First-principles data

* monoclinic InAl4As3Sb2 (Cm): HSE12 (remark: doubtful) electron band mass 0.11 m_0